Calculated properties

Calculations on rhombohedral Ba₇Ru₄O₁₅Br₂ (R3̄m) with hybrid DFT (HSE06) yield a calculated VBM–CBM gap of 0.41 eV. Calculations on Ru-99 Mossbauer data on orthorhombic Y₂RuRhGe₂ (Pmc2₁) with DFT (r2SCAN) yield a Ru Mössbauer isomer shift with respect to ruthenium metal of -0.36 mm/s, a quadrupole coupling eQV_zz at the Ru site of 0.48 mm/s, an electric field gradient Vzz at Ru of 6.17 ×10²¹ V/m² and a ruthenium electric field gradient (EFG) asymmetry parameter of 0.35.